{"formula": "W", "sg": "Im-3m", "case": "free-standing (110) slab, 0.67 nm thick,, 3 layers of atoms, upper face decorated with ordered nitrogen adatoms at an areal density of 7 nm⁻²", "xc": "DFT-r2SCAN", "electronic density of states D(E_F) per atom of the conducting material [states/(eV atom)]": 0.628}
{"formula": "TiC", "sg": "Fm-3m", "case": "random distribution of carbon vacancies, concentration 24% on the carbon sublattice, 12.0 per 100 sites overall", "xc": "r2SCAN on PBEsol geometries", "density of states at the Fermi level [states/(eV atom)]": 0.36}
{"formula": "Al3Ta", "sg": "I4/mmm", "case": "antisite disorder, D022 structure, long-range order parameter 0.00, where 1 is ordered and 0 random", "xc": "LDA on PBEsol geometries", "remark": "a cell changed shape, which a film might not allow", "density of states at the Fermi level [states/(eV atom)]": 0.48, "total energy per atom referenced to the perfect lattice [eV atom⁻¹]": 0.221}
{"formula": "NbSi2", "sg": "P6_222", "case": "random distribution of silicon vacancies, concentration 18% on the silicon sublattice, 12.2 per 100 sites overall", "xc": "LDA on PBEsol geometries", "remark": "many defects may have changed form on relaxing; not fully relaxed", "density of states at the Fermi level [states/(eV atom)]": 0.48}